1. FeIrPt6 (space group I4/mmm), (100) surface, 9.6 Å film: DFT (PBEsol) magnetic moment 0.55 μB/atom
2. As2Fe4Y (space group P4_2/mnm, no. 136), (100) surface, 3.6 Å thick: DFT (r2SCAN) magnetic moment 1.57 μB/atom
3. Br3FeTl (space group Pnma, no. 62), (001) surface, 7.5 Å thick: DFT (PBEsol) magnetic moment 0.80 μB/atom
4. C4CoN6 (space group P4_2/mnm, no. 136): vdW-DF-cx magnetic moment 0.27 μB/atom